Computed values

Nd3NS3 (Pnma) | r2SCAN meta-GGA | energy of formation: -2.21 eV per atom